Calculated properties

When Ni3Cu3Sn2 (space group #6) (under 10 GPa pressure) is calculated with PBEsol, the d_max from Sn to its first coordination shell is 2.665 Å and the relative volume variation is -5.316 %.
We ran PBE on LuGaSn (space group #74) and found that its d_max from Sn to its first coordination shell is 3.538 Å.
When ordered PdSn0.5Ge0.5 (space group #31) (uniaxial [100] strain of -3%) is calculated with r2SCAN, the d_max from Sn to its first coordination shell is 3.126 Å and the mean transverse normal strain is 1.268 %.
When Sn2GeC (space group #24) ((001) in-plane biaxial strain of +1.2%) is calculated with PBEsol, the d_max from Sn to its first coordination shell is 2.773 Å and the relative change in the (001) interplanar spacing is -1.497 %.
When Sn4S5Se2Te (space group #8) ((001) in-plane biaxial strain of +2.25%) is calculated with r2SCAN, the d_max from Sn to its first coordination shell is 2.903 Å and the relative change in the (001) interplanar spacing is -1.038 %.
We ran PBEsol on La2PbSnS6 (space group #14) (uniaxial [100] strain of -3.6%) and found that its d_max from Sn to its first coordination shell is 2.808 Å and its mean transverse normal strain is 1.211 %.
When Sn2AsBr (space group Amm2) (at 1.5 GPa) is calculated with rVV10, the d_max from Sn to its first coordination shell is 3.126 Å and the relative volume variation is -4.463 %.
When SrSnS3 (space group #62) is calculated with PBEsol, the d_max from Sn to its first coordination shell is 2.626 Å.
We ran PBE on Sn3Ge3N8 (space group Pm) (+2.25% biaxial strain in the (100) plane) and found that its d_max from Sn to its first coordination shell is 2.115 Å and its relative change in the (100) interplanar spacing is -2.308 %.
We ran r2SCAN on AgCu4NiSn2 (space group #6) ((010) in-plane biaxial strain of -0.8%) and found that its d_max from Sn to its first coordination shell is 2.937 Å and its relative change in the (010) interplanar spacing is 0.834 %.
When Ag3Cu3Sn2 (space group Pm) (+1.5% biaxial strain in the (001) plane) is calculated with PBEsol, the d_max from Sn to its first coordination shell is 3.143 Å and the relative change in the (001) interplanar spacing is -2.695 %.
When Mn2Ir2SnSi (space group #31) is calculated with PBE, the d_max from Sn to its first coordination shell is 2.900 Å.
We ran rev-vdW-DF2 on Sn2OH2 (space group C2/m) (+1.5% biaxial strain in the (010) plane) and found that its d_max from Sn to its first coordination shell is 2.192 Å and its relative change in the (010) interplanar spacing is -0.086 %.
When AgCuAu2Sn2 (space group #71) (uniaxial [001] strain of -0.75%) is calculated with PBE, the d_max from Sn to its first coordination shell is 3.076 Å.
We ran PBEsol on Sn2Si2CGe3 (space group Amm2) (+0.5% uniaxial strain along [010]) and found that its d_max from Sn to its first coordination shell is 2.531 Å and its mean transverse normal strain is -0.207 %.
We ran PBE on ordered Sn0.25Si0.75O2 (space group #12) (uniaxial [010] strain of +2%) and found that its d_max from Sn to its first coordination shell is 2.058 Å and its mean transverse normal strain is -0.661 %.